Computed values

β-quartz SiO₂, -1.5% equibiaxial strain in (0001) by PBEsol → lattice constant a 5.007 Å, lattice constant c 5.661 Å, density 2.435 g/cm³, mean distance to the nearest neighbour 1.613 Å, shortest distance from Si to its first shell of neighbours 1.613 Å, longest distance from Si to its first shell of neighbours 1.613 Å; vs expt.: unstrained SiO2 (high quartz (hexagonal, called α in source), P6222): density = 2.533 g/cm³ (high-temperature form); unstrained SiO2 (β-quartz, P6222): a = 5.01, c = 5.47 Å